First-principles data

Within r²SCAN, SrAlGe in P-6m2, #187 is found to have a shear modulus μ of 39.0 GPa, an E of 93.6 GPa, a negative ratio of transverse to axial strain of 0.20, a D_calc of 4.07 g/cm^3, a bulk modulus of elasticity of 48.9 GPa and a universal anisotropy factor A_U of 0.25.
Within r²SCAN, MgInGaS4 in Imma is found to have a second-order elastic constant C11 of 134 GPa, a second-order elastic constant C12 of 38.7 GPa, a second-order elastic constant C13 of 62.4 GPa, a second-order elastic constant C22 of 144 GPa, a second-order elastic constant C23 of 64.2 GPa and a second-order elastic constant C33 of 115 GPa.
langbeinite-type Rb2Cd2Be3F12 was studied in r²SCAN, where its electron effective mass m* equals 0.66 mₑ.
BaAl2Ge2O8 in P2_1/c, #14 was studied in r²SCAN shifted to the HSE06 gap, where its refractive index n for 589 nm light polarised at 19° to the c axis equals 1.62, its 589 nm refractive index along an indicatrix axis inclined at 19° to a equals 1.63 and its refractive index n_b at 589 nm equals 1.63.
Within r²SCAN, Cu3GeSe2S2 in C2, #5 is found to have an optical reflectivity R at 450 nm of 22 %, an optical reflectivity R at 550 nm of 24 %, an optical reflectivity R at 633 nm of 25 % and an optical reflectivity R at 650 nm of 24 %.
Within r²SCAN, Nb2FeSi3 in P63/mmc is found to have a Bader partial charge averaged over Nb sites of 0.88 e, a Bader partial charge averaged over Fe sites of -0.62 e and a Bader partial charge averaged over Si sites of -0.38 e.
Within r²SCAN, Ba2Pd3Ga2 in C2/m is found to have a real part of the dielectric function at 633 nm of -2.1 and a dielectric loss factor ε″ at 633 nm wavelength of 10.
Within r²SCAN+rVV10, Cs2CeCl6 in P-3m1 is found to have an E_hull of 0.0 meV/atom, a cohesive energy of 3.96 eV atom⁻¹ and a D_calc of 3.60 g/cm^3.
Within r²SCAN+rVV10, CsNa2Bi in P-3m1 is found to have a m_n* parallel to the (001) plane of 0.099 mₑ and a c-axis electron effective mass of 0.17 mₑ.
Ni9SnSb2 in P4/mmm was studied in r²SCAN, where its unscreened plasma energy of the conduction electrons equals 3.35 eV, its minimum Drude plasma frequency over polarization directions equals 3.02 eV, its lowest-energy plasmon equals 16.69 eV, its negative of the ratio of the real to the imaginary part of the permittivity at 633 nm equals 0.57, its solar absorptivity of the opaque material equals 39 % and its visible light transmittance of a 10 nm film equals 28 %.
Fe5Ni7 in C2/m was studied in r²SCAN, where its second-order elastic constant C46 equals -7.1 GPa.
Within r²SCAN, KLiWO4·H2O in Pbca is found to have a calculated direct band gap with SOC of 5.73 eV.
C12H16N2O12 in P-1, #2 was studied in r²SCAN+rVV10, where its electron effective mass m* equals 5.90 mₑ.
Within HSE, CoZr4S8 in C2/m is found to have a calculated E_g of 0.00 eV.
La8RhIn2 in C2/m was studied in r²SCAN, where its imaginary part of the interband dielectric function at 3 eV equals 11 and its imaginary part of the interband dielectric function at 5 eV equals 5.4.
Ca2Au4ZnGe3 in P-4m2, #115 was studied in r²SCAN, where its optical reflectivity R at 450 nm equals 47 %, its optical reflectivity R at 550 nm equals 56 %, its optical reflectivity R at 633 nm equals 51 % and its optical reflectivity R at 650 nm equals 53 %.
Within r²SCAN+rVV10, SiTeCl in C2/m, #12 is found to have a DOS effective mass m_d* of the conduction band of 1.3 mₑ, a CB effective density of states at 300 K of 3.9e+19 per cm³, an energy offset of the second conduction band from the first of 0.83 eV, a m_h of 1.0 mₑ, a m_h* (DOS) of 1.2 mₑ and an effective density of states in the valence band at 300 K of 3.3e+19 per cm³.
Within r²SCAN+rVV10, Sc2TeS2 in Immm is found to have a Bader partial charge averaged over Sc sites of 1.82 e, a Bader partial charge averaged over Te sites of -1.10 e and a Bader partial charge averaged over S sites of -1.27 e.
Within r²SCAN+rVV10, BaYCuTeSe2 in Cmcm, #63 is found to have a dE_g/dP of -3.9 meV/GPa, a calculated hydrostatic deformation potential of the gap (dE_g/dlnV) of 0.16 eV, a calculated hydrostatic deformation potential of the lowest direct gap (dE/d ln V) of -0.47 eV and a bulk modulus of elasticity of 41.8 GPa.
V4C2AsP in P-6m2, #187 was studied in r²SCAN, where its shear modulus μ equals 145 GPa, its E equals 358 GPa, its negative ratio of transverse to axial strain equals 0.24, its D_calc equals 6.08 g/cm^3, its bulk modulus of elasticity equals 226 GPa and its universal anisotropy factor A_U equals 0.31.
InCmS3 in Pmc2_1, #26 was studied in r²SCAN, where its Cm-site μ_spin magnitude (incl. SO coupling) equals 6.55 μ_B.
Within r²SCAN, Sc2Al in I4/mmm, #139 is found to have a position of the reflectivity dip of 480 nm and a R at the reflectance dip of 41 %.
Sr2NiZnGa2 in Ibam, #72 was studied in r²SCAN, where its product of resistivity and electron mean free path along the least favourable axis equals 41.7 ×10⁻¹⁶ Ω m².
Within r²SCAN+U, BaMn2Fe4O11 in Cc is found to have a principal component of the electric field gradient at the barium site of -6.82 ×10²¹ V/m², a η_Q(Ba) of 0.05, a Ba quadrupolar coupling constant C_Q (absolute value) of 38.9 MHz and a highest pure quadrupole resonance frequency of barium of 19.5 MHz.
Within r²SCAN, UCu2Ge2 in I4/mmm is found to have a D_calc of 9.91 g/cm^3.
Within r²SCAN, ThCuPO in P4/nmm, #129 is found to have a g(E_F) of 0.035 per eV per atom.
ZrCu2Zn3 in P6/mmm, #191 was studied in r²SCAN, where its atomic volume equals 14.5 Å³/atom.
Y5Ru in P4/mmm, #123 was studied in r²SCAN, where its Y 4d projected DOS at the Fermi level (states/eV per Y atom) equals 0.74 and its Ru 4d projected DOS at the Fermi level (states/eV per Ru atom) equals 0.26.
ZnCr(BO3)2 in R-3 was studied in r²SCAN+U, where its saturation magnetization equals 0.26 T.
Ba2Au4In3Ga in P-4m2, #115 was studied in r²SCAN, where its CIELAB lightness L* equals 86, its color coordinate a* equals 1, its b* value equals 4 and its CIE 1976 a,b chroma equals 4.
Within r²SCAN, Rb3As5O9 in P31m, #157 is found to have a m* of holes parallel to the (001) plane of 3.9 mₑ and a hole effective mass along c of 25 mₑ.
TiTa2B6 in P6/mmm, #191 was studied in r²SCAN, where its Ta quadrupolar coupling constant C_Q (absolute value) equals 785 MHz, its highest pure quadrupole resonance frequency of tantalum equals 168 MHz, its principal component of the electric field gradient at the boron site equals -0.09 ×10²¹ V/m², its η_Q(B) equals 0.58, its B quadrupolar coupling constant C_Q (absolute value) equals 0.092 MHz and its highest pure quadrupole resonance frequency of boron equals 0.049 MHz.